First-principles data

AsTe [Fm-3m], +1% uniaxial strain along [001] by MACE-MPA-0 (machine-learned potential) → energy relative to the unstrained structure 1.067 meV atom⁻¹, σ_uniaxial (tensile > 0) 1.298 GPa
cubic perovskite SrTiO3, +1.2% biaxial strain in the (111) plane by rigid-ion Morse (force field) → energy relative to the unstrained structure 3.988 meV atom⁻¹, mean biaxial stress (tension positive) 4.319 GPa
TaAs [I4_1md], +5.4% shear strain between [110] and [001] by r2SCAN → energy relative to the unstrained structure 14.40 meV atom⁻¹, shear stress τ 5.121 GPa
CuGaSi2O6 [R3], +2% biaxial strain in the (0001) plane by LDA → energy relative to the unstrained structure 11.10 meV atom⁻¹, mean biaxial stress (tension positive) 10.38 GPa
Tl2PbBr4 [C2/m], -1.2% uniaxial strain along [100] by PET-OMAD-S (machine-learned potential) → energy relative to the unstrained structure 0.085 meV atom⁻¹, σ_uniaxial (tensile > 0) -0.057 GPa
tetragonal GeO2, -0.5% uniaxial strain along [100] by PET-OMat-S (machine-learned potential) → energy relative to the unstrained structure 0.086 meV atom⁻¹, σ_uniaxial (tensile > 0) -0.738 GPa
CsInI3 [R-3], +1.5% biaxial strain in the (0001) plane by PBEsol → energy relative to the unstrained structure 1.442 meV atom⁻¹, mean biaxial stress (tension positive) 0.378 GPa
Mg2Sc2O5 [P6_3/mmc], -4.5% uniaxial strain along [1-100] by r2SCAN → energy relative to the unstrained structure 11.33 meV atom⁻¹, σ_uniaxial (tensile > 0) -6.064 GPa